Calculated properties

| Formula | Space group | Method | Remark | Formation energy [eV/atom] | observed |
|---|---|---|---|---|---|
| orthorhombic Si$_{5}$CGe$_{4}$ | Imm2, orthorhombic | DFT-PBE | doubtful: it includes the strain energy of another functional's geometry | 0.17 | - |
| orthorhombic Ca$_{6}$N$_{2}$AsP | Pmn2$_{1}$, orthorhombic | DFT-PBEsol | - | -1.16 | - |
| RuNbO4 | Cmmm | MACE-MPA-0 (machine-learned potential) | - | -1.91 | - |
| Ga2Al2N3As | Cm | SevenNet-0 (machine-learned potential) | - | -0.44 | - |
| orthorhombic W$_{2}$MoCrC$_{4}$ | Pmm2, orthorhombic | SevenNet-0 (machine-learned potential) | - | -0.01 | - |
| TiTaGe2Si2 | C2 | DFT-PBEsol | - | -0.50 | - |
| monoclinic Sn$_{7}$GeSi$_{4}$C$_{4}$ | Cm, monoclinic | DFT-r2SCAN | - | 0.25 | - |
| hexagonal Ge$_{3}$Sn$_{3}$N$_{8}$ | P-6, hexagonal | DFT (LDA) | - | -0.19 | - |
| Fe4Co6AlGa | I4/mmm | DFT-PBE | - | -0.19 | - |
| tetragonal tellurium dioxide | P4$_{3}$2$_{1}$2, tetragonal | r2SCAN+D4 | doubtful: it includes the strain energy of another functional's geometry | -1.16 | formation enthalpy = -77.3 kcal/mol (298 K) |
| orthorhombic Hf$_{3}$Ti$_{3}$N$_{4}$O$_{6}$ | Amm2, orthorhombic | DFT-r2SCAN | - | -2.75 | - |
| rhombohedral W$_{4}$Cr | R-3m, rhombohedral | DFT-PBE | - | 0.06 | - |
| orthorhombic CsK$_{3}$Ag$_{4}$O$_{4}$ | Imm2, orthorhombic | DFT-PBEsol | - | -0.78 | - |
| monoclinic Mn$_{2}$AlAs | P2$_{1}$, monoclinic | DFT-PBEsol | doubtful: it includes the strain energy of another functional's geometry | -0.19 | - |
| tetragonal perovskite SrTaNO$_{2}$ | - | DFT-PBE | - | -2.45 | - |
| CsNC | Amm2 | DFT-PBEsol | - | -0.22 | CsNC (Pm-3m): formation enthalpy = -121 kJ/mol (298.15 K) |